DFT results

1. beta-Ga2O3 (C2/m, monoclinic), Se-on-O substitution (SeO), 4-fold Ga-coordinated O site, mean distance 2.01 Å, total magnetic moment 1 μB for q = +5 and 0 μB for q = +4: HISS (remark: it has rearranged away from the named sites; one charge is never the lowest (negative U); an unsure charge correction; from an extrapolated curve; such barriers missed their lab check, and real ones can be far lower) classical thermal barrier for electron capture from the 1D configuration-coordinate model, starting charge state +5 1.14 eV
2. O-vacancy defect in a-In-Ga-Zn-O of metal composition In:Ga:Zn = 3:1:1 (atomic), structure 7, 168 atoms per cell: HSE06 + transition-state theory with r2SCAN prefactors (remark: a learned potential made the glass; not checked against measurements; the highest saddle's energy is only estimated; corrected for the glass's own relaxation) log₁₀(D / cm² s⁻¹) in charge state +2 at 100 °C -16.2, log₁₀(D / cm² s⁻¹) in charge state +2 at 200 °C -12.9, log₁₀(D / cm² s⁻¹) in charge state +2 at 300 °C -10.8, log₁₀(D / cm² s⁻¹) in charge state +2 at 400 °C -9.2